## Cu2GaInTe4 (space group I-42m)
LDA results
atomic volume: 28.0 Å³/atom